Simulation summary

According to r²SCAN+U, BaMn(SO4)2 in C2/m has a mean spins with what they induce (Mn) of 5 μB.
According to r2SCAN, Hf2Ni3Sn2 in R3m has a nearest neighbours (Hf–Ni) of 2.60 Å and a nearest neighbours (Ni–Sn) of 2.64 Å.
According to r²SCAN+rVV10, C10H16ClN in P21 has a nearest neighbours (H–N) of 1.05 Å, a nearest neighbours (C–H) of 1.08 Å, a nearest neighbours (C–C) of 1.39 Å and a nearest neighbours (H–Cl) of 2.00 Å.
At the HSE06 level, ZnGdKS3 in Cmcm shows a computed band gap of 3.58 eV.
At the r2SCAN level, K3AcP2O8 in P21/m shows an energy above hull of 0.0 meV/atom, a cohesive energy of 5.37 eV/atom, a density of 4.21 g/cm³ and a formation energy with spin-orbit coupling of -2.830 eV/atom.
According to r2SCAN, TaMgBiO5 in P21/c has an electron density of states mass of 2.0 m_e, an effective density of conduction states at 300 K of 7.2e+19 per cm³, a distance to the next conduction band of 0.25 eV, a hole mass of 2.9 m_e, a hole density of states mass of 6.1 m_e and an effective density of valence states at 300 K of 3.8e+20 per cm³.
At the r²SCAN+rVV10 level, C3H6NNaO4 in P21/c shows a shear modulus of 14.1 GPa, a Young's modulus of 35.9 GPa, a Poisson ratio of 0.27, a density of 1.87 g/cm³, a hydrostatic bulk modulus of 24.2 GPa and a universal anisotropy index of 2.1.
According to r²SCAN+rVV10, Au2SrSiSe4 in I222 has a mean electron effective mass of 0.26 electron masses.